DFT results

face-centred cubic iridium with a clean, flat (311) surface, primitive surface cell by r²SCAN (remark: not checked against measurements) → fraction of electrons reflected into another band 0.37
face-centred cubic rhodium with a clean, flat (322) surface, primitive surface cell by r²SCAN (remark: not checked against measurements) → fraction of electrons reflected into another band 0.40
face-centred cubic aluminum with a clean, flat (111) surface, primitive surface cell by r²SCAN (remark: not checked against measurements) → fraction of electrons reflected into another band 0.03
aluminum-terminated CsCl-type RuAl(100) with an atomically flat, uncontaminated surface, primitive surface cell by r²SCAN (remark: not checked against measurements) → fraction of electrons reflected into another band 0.02
bcc W(110) with an ordered adlayer of one H atom per primitive surface cell, primitive surface cell by r²SCAN (remark: not checked against measurements; the layer's order was imposed; the layer has no moiré or disorder to scatter from) → fraction of electrons reflected into another band 0.02
Al-terminated D023 Al3Zr(110) with a flat, clean surface, primitive surface cell by r²SCAN (remark: not checked against measurements) → fraction of electrons reflected into another band 0.19
CaSi2(0001)-Si (R-3m), flat clean surface, cut with its top layer 0.95 Å above the next (Si) layer, primitive surface cell by r²SCAN (remark: not checked against measurements) → fraction of electrons reflected into another band 0.00
fcc Cu(111) with a p(1×1) H overlayer at 1 ML coverage, primitive surface cell by r²SCAN (remark: not checked against measurements; the layer's order was imposed; the layer has no moiré or disorder to scatter from) → fraction of electrons reflected into another band 0.00
Al-terminated CsCl-type NiAl(100) with an ordered adlayer of one H atom per primitive surface cell, primitive surface cell by r²SCAN (remark: not checked against measurements; the layer's order was imposed; the layer has no moiré or disorder to scatter from) → fraction of electrons reflected into another band 0.00